the gas-phase protolysis Mo(CH3O)Cl3 + CH3OH → Mo(CH3O)2Cl2 + HCl | ωB97M-V//ωB97X-D3(BJ) (remark: this method missed its lab check on activation energies; the saddle lies below the separated products) | activation enthalpy at 298 K (from separated reactants, triplet path): -18.3 kJ/mol
alpha-GeSe (Pnma), interstitial nitrogen atom | DD-RSH-CAM (remark: a lower state may be missing; this method missed its lab check) | transition level above valence band (+1/-1): 0.24 eV
gaseous InBr3(OMe2), name: tribromo(dimethyl ether)indium | binary-encounter-Bethe (BEB) theory on G0W0 levels//ωB97X-D3(BJ) (remark: not checked against measurements) | electron energy at the peak of the ionization cross section: 68 eV
a regular In-O bond near the interface of Al2O3 on cation-terminated In0.5Ga0.5As(001), 0.5 Å into the amorphous Al2O3 from interface 1, the upper cation-terminated (001) face of In0.5Ga0.5As against Al2O3, total charge 0, reaction: among the atoms of In-O + HF, a step that breaks In-O and F-H and forms O-H | r2SCAN + transition-state theory with a kT/h prefactor (remark: one path at one site in one model; a more direct path may be much lower; not checked against measurements) | log10 of the zero-point-corrected reverse rate per second (at 125 °C): -0.4 | log10 of the zero-point-corrected reverse rate per second (at 400 °C): 5.3
HfO2 (Pca2_1), complex formed by aluminum on the hafnium site and tantalum on the hafnium site, charge +1, spin 1/2, about C1 symmetry, nucleus: Ta with 7 O at 1.93 to 2.26 Å, part of the defect, 4.19 Å from the atom with the most spin | HSE06 (remark: the electron may be partly the host's own) | net spin on the atom (in its Voronoi cell): 0.000 electrons
wurtzite BeO (P63mc), In on Be's site, charge -1 | r2SCAN + T-matrix (remark: not checked against measurements; the defect's scattering is probably a little low; a charged defect's resonance can depend on the cell's size) | lowest resonant phonon-scattering frequency (sharp or broad, from the scattering phase shifts): 3.3 THz
beta-Si3N4 (0001) (clean surface), C atom (bonded to 3 H and C; C-C 1.53 Å; one of 3 alike) of intact adsorbed W(NtBu)2(NMe2)2, surface concentration Γ = 0.67 nm⁻² | r2SCAN ΔSCF on r2SCAN+rVV10 geometries (remark: not checked against measurements; the surface is metastable, as it has a lower form; partly dissociated, with a bond stretched by over 18%) | core-level C 1s binding-energy shift (relative to C bonded to 3 H and C in gaseous W(NtBu)2(NMe2)2): 0.20 eV | initial-state part of the C 1s shift (relative to C bonded to 3 H and C in gaseous W(NtBu)2(NMe2)2): 1.11 eV | final-state (screening) part of the C 1s shift (relative to C bonded to 3 H and C in gaseous W(NtBu)2(NMe2)2): -0.91 eV
AlP (F-43m) with Zn on 3.12% of the Al sites (7.6×10²⁰ cm⁻³), periodic array of neutral dopants, at the undoped r2SCAN lattice, no spin-orbit coupling | LAK on r2SCAN geometries (remark: not checked against measurements) | Fermi level below the valence band edge: 0.111 eV | Fermi level below the conduction band edge: 2.444 eV